DFT results

Within rSCAN, ordered Zr0.5Ti1.5N (Amm2) (remark: doubtful: it includes the strain energy of another functional's geometry) is found to have an energy of mixing from Zr2N and Ti2N in the Pnnm structure of 40.28 meV/atom.